Computed values

Task: estimate the r2SCAN+rVV10 result for the ligand transfer F* + Sn(acac)2 → acac* + SnF(acac), which hands acac to a top Al atom (originally bonded to 2 O and 2 F) on fluorine-passivated α-Al2O3(0001) with 10.2 fluorine atoms per nm² (1.37 nm² cell) (remark: the saddle covers only part of the step; the saddle may be that of another motion; the starting site has a lower form).
Answer: r(O-Al) at the TS, bond formed 3.15 angstrom, r(Sn-F) at the TS, bond formed 2.77 angstrom, Sn-O distance at the transition state, a bond that the reaction breaks, shorter of two 2.21 angstrom, Sn–O distance at the saddle point, longer of two bonds broken by the reaction 2.28 angstrom, F-Al separation at the saddle point (bond broken in the reaction) 1.63 angstrom and lower bound on ν‡, the imaginary frequency at the saddle point 30 cm-1